Calculations on an O antisite on the Te site in ZrOTe (P4/nmm, tetragonal) (in the growth limit that most favours this defect) with r2SCAN+rVV10 with HSE06 band edges yield a formation energy ΔE_f with the Fermi level at the center of the bandgap of 1.89 eV.